Computed values

With HSE06 hybrid DFT, we obtain for Ga2Ag2TeSe3 [C2] a calculated least direct gap of 1.37 eV and a calculated band gap with spin-orbit coupling of 1.27 eV. With r²SCAN+rVV10, we obtain for tantalum tetratelluride [P4/mcc] a density of 7.80 g/cm³, an energy above competing phases of 17 meV/atom, a cohesive energy of 3.95 eV/atom and a states at Fermi level of 0.28 per eV per atom. Calculations on SrMgP3O2N5 [P21/c] with r2SCAN meta-GGA yield a density of 3.61 g/cm³, an energy above competing phases of -32 meV/atom and a cohesive energy of 5.17 eV/atom. With r2SCAN meta-GGA, we obtain for Ba2CuO2Cl [R-3m] a bulk modulus of 47 GPa.